Simulation summary

La3Sn [Pm-3m]
functional: DFT (r2SCAN)
remark: the magnetic order is undecided
total magnetic moment per atom: 0.20 Bohr magnetons per atom

Al32Sb16P15N [#82]
functional: HSEsol
calculated energy gap: 1.56 eV

intermetallic La2Zn5In [#38]
functional: DFT (PBEsol)
mean atomic volume: 20.5 A^3/atom

Pt2TiSi [Cmcm], (112) surface
functional: RPBE
Ead of Cl using RPBE: -1.292 eV

Sr2MgWO6 [Fm-3m]
functional: DFT (r2SCAN)
calculated energy gap: 3.30 eV
experiment: Sr2MgWO6 (I4/m): optical gap = 3.6 eV (onset of absorption, approximate)

Ca2PtO4 [Pbam]
functional: DFT (r2SCAN)
modulus of rigidity: 63 GPa
Young's modulus: 164 GPa

zinc titanium niobium oxide (ZnTiNb2O8) [#15]
functional: hybrid DFT (HSE06)
ΔHf: -2.67 eV per atom

SrAg2In2 [Pnma], (012) surface
functional: DFT (r2SCAN)
E_surf: 0.79 J m⁻²

manganese aluminum tungsten oxide (MnAl7W12O48) [#1]
functional: DFT (r2SCAN)
modulus of rigidity: 38 GPa
Young's modulus: 84 GPa

intermetallic CaNi2Al [#194]
functional: DFT (r2SCAN)
mean atomic volume: 18.0 A^3/atom

FeSi-type CoSi, nitrogen interstitial (N_i)
functional: DFT (r2SCAN)
Eb of one added N atom: -2.86 eV
lattice volume expansion due to a single nitrogen interstitial: 10.5 Å³
change in total cell magnetisation on addition of one nitrogen atom: 0.00 μB

Na [#229]
functional: DFT (r2SCAN)
degree of elongation of the equilibrium particle shape: 1
flatness of the crystal's equilibrium form: 1
Wulff area fraction of the main facet family: 46 %
average surface energy of the equilibrium crystal shape: 0.241 J m⁻²
formation energy at a particle size of 5 nm: 0.069 eV per atom
sphericity of the equilibrium crystal shape: 0.97
experiment: mean surface energy = 0.273 J/m² (bcc, polycrystal, ultrasonic measurement)

thallium magnesium telluride (Tl2MgTe2) [#72]
functional: DFT (r2SCAN)
total magnetic moment per atom: 0.00 Bohr magnetons per atom

As2TeSe2 [#14]
functional: an optimally tuned hybrid (PBE-based)
tuned amount of Fock exchange in the short range: 26.4 %
Wannier spread Ω of the orbital used for tuning: 3.59 Å²

zinc-blende GaP
functional: r²SCAN+rVV10
mass density: 4.16 g/cm^3
energy above the convex hull of competing phases: -438 meV atom⁻¹
cohesive energy: 3.80 eV per atom
experiment: density = 4.13 g/cm³ (theoretical density), cohesive energy = 165.8 kcal/mol

ordered ZrSn0.125Si0.875 [#2]
functional: DFT (r2SCAN)
mass density: 5.91 g/cm^3
energy above the convex hull of competing phases: 50 meV atom⁻¹
cohesive energy: 5.98 eV per atom
D(EF): 0.23 per eV per atom

hafnium molybdenum nitride (HfMoN) [#129]
functional: r²SCAN, at 300 K with vibrations
r2SCAN volume at 300 K including vibrational effects: 13.24 A^3/atom

neodymium nickel phosphide (NdNiP2) [#119]
functional: DFT (r2SCAN)
modulus of rigidity: 81 GPa
Young's modulus: 199 GPa

NaSrBi2 [P4/mmm]
functional: r²SCAN+rVV10
mass density: 7.11 g/cm^3
energy above the convex hull of competing phases: 23 meV atom⁻¹
cohesive energy: 2.74 eV per atom

zirconium gallium phosphide (Zr4GaP) [#124]
functional: r²SCAN+rVV10
modulus of rigidity: 85 GPa
Young's modulus: 209 GPa

intermetallic TiIr [#221]
functional: DFT (r2SCAN)
mass density: 13.31 g/cm^3
cohesive energy: 6.73 eV per atom
D(EF): 0.943 per eV per atom

indium selenide (In6Se7) [#11], (001) surface plane
functional: r²SCAN+rVV10
E_surf: 0.34 J m⁻²

barium bismuth oxide (BaBi2O4) [#12]
functional: hybrid DFT (HSE06)
calculated direct band gap: 3.73 eV
calculated band gap including spin-orbit coupling: 3.56 eV

Ca2Ge3O8(110) surface [#12]
functional: DFT (r2SCAN)
E_surf: 0.98 J m⁻²

intermetallic CrCoPt2(111) surface [#123]
functional: PET-MAD
adsorption energy of intact CH4 from a machine-learned potential, with geometries optimized by the same potential: -0.27 eV

scandium gallium oxide (ScGaO3) [#12]
functional: DFT (r2SCAN)
r2SCAN electronic dielectric constant: 3.85

zirconium rhodium silicide (ZrRh2Si2) [#139], (116) surface plane
functional: DFT (r2SCAN)
workfunction: 4.39 eV

zinc aluminum telluride (Zn3Al2Te6) [#146]
functional: hybrid DFT (HSE06)
calculated energy gap: 2.44 eV

NbEuPrSrO6 [#2]
functional: hybrid DFT (HSE06)
remark: 4f levels left out
calculated energy gap: 1.56 eV

VBi24Sb7Te48 [#1]
functional: r²SCAN+rVV10
remark: the magnetic order is undecided
total magnetic moment per atom: 0.03 Bohr magnetons per atom

SrSi2B2O8 [#2]
functional: hybrid DFT (HSE06)
calculated direct band gap: 8.37 eV

CoP3 skutterudite(100) surface
functional: PET-MAD, on structures that it relaxed and DFT didn't
remark: on the first side of (100), C next to Co, H to Co and P
dissociative adsorption barrier of gas-phase CH4 (MLIP, on MLIP-relaxed structures): 1.17 eV
energy barrier for CH4(ads) dissociation from a machine learning force field (MLFF), with structures optimised by the same model: 1.27 eV
energy of the CH4 dissociation transition state, optimised and evaluated with a machine-learned interatomic potential: 1.17 eV
CH4 dissociation final-state energy EFS (adjacent fragments, ML potential energies and geometries): 1.16 eV